Calculations on NiGaF6(10-10) (R-3, no. 148) (film 5.6 angstroms in thickness) with DFT (LDA) yield an electron affinity χ of 8.72 eV. With DFT-PBEsol, we obtain for ZnInAsTe(11-20) (R3m, no. 160) (film 4.3 angstroms in thickness) an electron affinity χ of 3.58 eV. Calculations on CaLaAsSe(11-20) (R3m, no. 160) (film 6.4 angstroms in thickness) with DFT-PBEsol yield an electron affinity χ of 3.22 eV. With DFT-r2SCAN, we obtain for NaO(1 0 0) (Immm, no. 71) (film 12.5 angstroms in thickness) an electron affinity χ of 1.25 eV. With DFT-PBEsol, we obtain for AgCdGaTe3(0 1 0) (Cm, no. 8) (film 8.9 angstroms in thickness) an electron affinity χ of 3.77 eV. With rMS-RPBEl, we obtain for Ge3Si(0 1 0) (Pmc2_1, no. 26) (H-terminated 6.9 Å slab) an electron affinity χ of 3.21 eV. Calculations on PrTeCl(1 0 0) (P4/nmm, no. 129) (film 4.4 angstroms in thickness) with PBEsol+U yield an electron affinity χ of 4.09 eV. With HSE03, we obtain for the (100) surface of Hg3STe2 (Cmc21) (20.0 Å film) an electron affinity χ of 4.71 eV. With HSE06+D3(BJ), we obtain for a sheet of VSnS4 (Pmn21) (1 layer) (remark: doubtful) an electron affinity χ of 6.37 eV. Calculations on the (100) surface of Sr2ScO3F (P4/nmm) (10.1 Å film) with DFT-HSE06 yield an electron affinity χ of 1.04 eV. With DFT-r2SCAN, we obtain for a two-dimensional structure of GaAlSeS (P-3m1, no. 164) (1-layer) (remark: doubtful) an electron affinity χ of 3.39 eV. With DFT-PBEsol, we obtain for the (010) surface of KAuSe (Cmcm) (8.1 Å film) an electron affinity χ of 2.49 eV. With r2SCAN+rVV10, we obtain for Ca2MgPAs(1 0 0) (Cmc2_1, no. 36) (film 8.4 angstroms in thickness) an electron affinity χ of 2.91 eV. Calculations on AgCd2GaSe4(1 0 0) (I-42m, no. 121) (film 12.0 angstroms in thickness) with DFT-PBEsol yield an electron affinity χ of 4.95 eV. Calculations on GaBAs2(11-20) (P3m1, no. 156) (film 3.7 angstroms in thickness) with DFT-PBEsol yield an electron affinity χ of 4.24 eV. With DFT-r2SCAN, we obtain for FrRuF6(11-20) (R-3m, no. 166) (film 8.1 angstroms in thickness) an electron affinity χ of 6.09 eV. With HISS, we obtain for chalcopyrite CuBSe2(1 1 0) (I-42d, no. 122) (film 7.4 angstroms in thickness) an electron affinity χ of 3.52 eV. Calculations on the (100) surface of Ba2Bi2S5 (C2/m) (11.8 Å film) with DFT-PBEsol yield an electron affinity χ of 2.63 eV. Calculations on a sheet of TeSe2 (R-3m) (3 layers) with rev-vdW-DF2 yield an electron affinity χ of 5.42 eV. With DFT-PBEsol, we obtain for the (110) surface of SiSn (P4322) (8.5 Å film, hydrogen-capped) an electron affinity χ of 3.72 eV. Measurements on Al2O3 (phase not stated) find an electron affinity of 1.35 eV. With mBEEF, we obtain for Al2O3(0 1 0) (P2_1/c, no. 14) (film 18.0 angstroms in thickness) an electron affinity χ of 3.73 eV. With DFT (LDA), we obtain for the (0001) surface of hexagonal LaBr3 (P63/m) (20.0 Å film) an electron affinity χ of 3.77 eV. With HSEsol, we obtain for Sb substituting for Pb in a sheet of CaPb2O2Cl2 (1 out of 10) (remark: doubtful) an electron affinity χ of 3.07 eV. With HSEsol, we obtain for monoclinic La2MnNiO6(0 1 0) (film 8.1 angstroms in thickness) an electron affinity χ of 4.28 eV.